Calculated properties

When Sr₂Cu₂SiGe₃ (space group Pm) is calculated with DFT (r2SCAN) (remark: doubtful: this method may have relaxed the cell to another structure than the given one), the excess enthalpy over a mechanical mixture of Cmcm SrCuSi₂ and Cmcm SrCuGe₂ is 4.787 meV per atom.